Calculated properties

Compound; Case; Method; Remark; Result
amorphous In-Ga-Zn-O (In:Ga:Zn = 3:2:1); mean spectrum of 8 random O atoms, quenched, defect-free, sample ID 6, 1 eV broadening applied, energy calibrant: measured ZnO peak; LAK with a full core hole on r2SCAN geometries; "such values missed their lab check; a learned potential made the glass"; "onset of the O K-edge absorption (where the cross-section reaches 0.25 Mb) 531.62 eV; centroid of the O K-edge absorption (over 528 to 548 eV) 538.46 eV; peak energy of the O K-edge absorption (1st of 2 peaks) 533.5 eV; peak energy of the O K-edge absorption (2nd of 2 peaks) 540.0 eV"
amorphous In-Ga-Zn-O (In:Ga:Zn = 2:1:3); "O atom (bonded to 2 In and 2 Zn; 3.61 Å from the defect) at interstitial H (charge +1; as a hydroxyl; nearest metals Ga at 2.2 Å, Zn at 2.4 Å, Zn at 2.6 Å, Ga at 2.9 Å and In at 2.9 Å)"; r²SCAN; "not checked against measurements; a learned potential made the glass; without the cell's charged background, about 0.2 eV higher per unit of positive charge; with the core hole its sign may differ"; "initial-state O 1s binding-energy shift (relative to its element's mean in the defect-free film) 0.21 eV; initial-state O 1s binding-energy shift (relative to the same atom without the defect) 0.05 eV"
surface step SiH3OC(CH3)(CHC(CH3)(O))* → acac* + SiH3* on the Ni/Si-terminated NiSi(010) surface (axes b < a < c); acac: acetylacetonate; harmonic transition-state theory on rev-vdW-DF2; this method missed its lab check on barriers; log10 of the reaction probability per collision from the gas (300 °C) 0.0
Si dangling bond (backed by two Si and one O) with B in place of the Si near the interface of SiO2 on Si0.75Ge0.25(001) strained to Si; 0.8 Å from interface 2 on the Si0.75Ge0.25 side; HISS; "one site in one model; shallow levels aren't counted"; stable charge across the gap of Si0.75Ge0.25 0.00 e